According to DFT-r2SCAN, Ho3ScO6 (R-3) has a volume of 14 Å³/atom.
According to r2SCAN+rVV10, LaSb2 (Cmce) has a volume of 31 Å³/atom.
According to r2SCAN+rVV10, Cu₂GaY₃ (P2₁/m) has a volume of 22 Å³/atom.
According to DFT-r2SCAN, AgF₃Mg (Pnma) has a volume of 12 Å³/atom.